Task: estimate the PBEsol+SOC result for gallium incorporated on the arsenic sublattice in Ca3AsP2 [No. 189] (1 out of 6) (remark: doubtful: the moment doesn't fit the electron count, so bands are partly filled on this k-mesh).
Answer: net spin magnetization integrated over the cell 1.75 Bohr magnetons, largest atomic spin magnetic moment 0.291 Bohr magnetons and maximum on-site orbital magnetic moment (absolute value) 0.006 Bohr magnetons

Q: What does PET-OMat-S (machine-learned potential) give for iron incorporated on the tin sublattice (site 2 of 2) in HgZnSn2Sb4 [No. 82] (1 out of 8)?
A: The substitution energy is 1.59 eV.

Task: estimate the DFT-r2SCAN result for V12CoPd3 [No. 202].
Answer: calculated density 7.683 g/cm3, average nearest-neighbor distance ⟨dNN⟩ 2.421 Å, cell parameter a 9.493 Å, mean separation ⟨d⟩ between cobalt and its 12 closest neighbors 2.584 Å and mean separation ⟨d⟩ between palladium and its 12 closest neighbors 2.677 Å

Q: What does AM05 give for lithium incorporated on the beryllium sublattice in Rb3NaBe2F8 [No. 164] (doped with 25% lithium)?
A: The net spin magnetization integrated over the cell is 1 Bohr magnetons and the largest atomic spin magnetic moment is 0.217 Bohr magnetons.

Task: estimate the rMS-RPBEl result for MgY3Pd2CuAl2 [No. 38].
Answer: near-Fermi-level density of states (DOS, window half-width ≈ 0.2 eV) 0.606 states/eV per atom

Q: What does DFT-PBEsol give for ZrMnPt2 [I-4m2]?
A: The net magnetic moment μ is 0.90 μB per atom.

Q: What does PET-OMAD-S (machine-learned potential) give for HfTi2Ge2 [No. 127]?
A: The atomic volume is 16.5 Å3/atom.

Task: estimate the r2SCAN+SOC result for Co2HfSi2 [No. 139].
Answer: near-Fermi-level density of states (DOS, window half-width ≈ 0.4 eV) 0.474 states/eV per atom